Simulation summary

When FrAgPaS$_{3}$ (Cmcm, #63) is calculated with r2SCAN+rVV10 shifted to the HSE06 gap, the calculated onset above band gap is 0.03 eV, the onset of direct absorption at 10 per μm is 4.62 eV, the direct absorption at 589 nm is 0.00 per μm and the efficiency of an ideal solar cell 0.5 μm thick by direct absorption is 8.3 %.
We ran r2SCAN shifted to the HSE06 gap on ordered KLi$_{2}$Sb$_{0.5}$P$_{0.5}$ (Pmm2, #25) and found that its calculated onset above band gap is 0.76 eV, its onset of direct absorption at 10 per μm is 2.69 eV, its direct absorption at 589 nm is 1.1 per μm and its efficiency of an ideal solar cell 0.5 μm thick by direct absorption is 17.7 %.
We ran r2SCAN shifted to the HSE06 gap on AgBiO$_{2}$ (P6$_{3}$/mmc, #194) and found that its calculated onset above band gap is 1.45 eV, its onset of direct absorption at 10 per μm is 3.20 eV, its direct absorption at 589 nm is 0.00 per μm and its efficiency of an ideal solar cell 0.5 μm thick by direct absorption is 1.8 %.
We ran r2SCAN+rVV10 shifted to the HSE06 gap on Sr2CeThP4 (P2/m) and found that its calculated onset above band gap is 0.12 eV, its onset of direct absorption at 10 per μm is 1.31 eV, its direct absorption at 589 nm is 30 per μm and its efficiency of an ideal solar cell 0.5 μm thick by direct absorption is 28.9 %.
When KNaZrSe$_{3}$ (C2/c, #15) is calculated with r2SCAN+rVV10 shifted to the HSE06 gap, the calculated onset above band gap is 0.28 eV, the onset of direct absorption at 10 per μm is 2.77 eV, the direct absorption at 589 nm is 0.00 per μm and the efficiency of an ideal solar cell 0.5 μm thick by direct absorption is 11.6 %.
When SrCa$_{8}$Sb$_{6}$ (R$\bar{3}$, #148) is calculated with r2SCAN+rVV10 shifted to the HSE06 gap, the calculated onset above band gap is 0.90 eV, the onset of direct absorption at 10 per μm is 2.57 eV, the direct absorption at 589 nm is 0.015 per μm and the efficiency of an ideal solar cell 0.5 μm thick by direct absorption is 8.2 %.
When Cs$_{5}$PtO$_{2}$Se (P4/mmm, #123) is calculated with r2SCAN+rVV10 shifted to the HSE06 gap, the calculated onset above band gap is 1.11 eV, the onset of direct absorption at 10 per μm is 2.63 eV, the direct absorption at 589 nm is 0.023 per μm and the efficiency of an ideal solar cell 0.5 μm thick by direct absorption is 5.2 %.
When AgScS2 (C2/m) is calculated with r2SCAN shifted to the HSE06 gap, the calculated onset above band gap is 0.85 eV, the onset of direct absorption at 10 per μm is 3.05 eV, the direct absorption at 589 nm is 0.00 per μm and the efficiency of an ideal solar cell 0.5 μm thick by direct absorption is 5.0 %.
When Cs$_{2}$Pt (P6$_{3}$/mmc, #194) is calculated with r2SCAN shifted to the HSE06 gap + SOC, the calculated onset above band gap is 0.00 eV, the onset of direct absorption at 10 per μm is 2.21 eV, the direct absorption at 589 nm is 2.2 per μm and the efficiency of an ideal solar cell 0.5 μm thick by direct absorption is 20.6 %.
When CaUO$_{3}$ (Pmma, #51) is calculated with r2SCAN+U shifted to the HSE06 gap, the calculated onset above band gap is 0.13 eV, the onset of direct absorption at 10 per μm is 3.20 eV, the direct absorption at 589 nm is 0.00 per μm and the efficiency of an ideal solar cell 0.5 μm thick by direct absorption is 13.2 %.
We ran r2SCAN shifted to the HSE06 gap + SOC on Tl$_{3}$PaS$_{4}$ (Cmmm, #65) and found that its calculated onset above band gap is 0.96 eV, its onset of direct absorption at 10 per μm is 2.82 eV, its direct absorption at 589 nm is 2.9 per μm and its efficiency of an ideal solar cell 0.5 μm thick by direct absorption is 11.9 %.
When LiGd$_{4}$CuO$_{8}$ (Cmmm, #65) is calculated with r2SCAN shifted to the HSE06 gap, the calculated onset above band gap is 0.77 eV, the onset of direct absorption at 10 per μm is 3.00 eV, the direct absorption at 589 nm is 0.00 per μm and the efficiency of an ideal solar cell 0.5 μm thick by direct absorption is 7.7 %.